Calculated properties

According to PBEsol on HSE06 geometries, Os replacing Mg in MgO (charge +1, spin 1/2, about D4h symmetry) has a net spin on all the Mg atoms of 0.02 electrons, a net spin on all the O atoms of 0.26 electrons and a net spin on all the Os atoms of 0.72 electrons.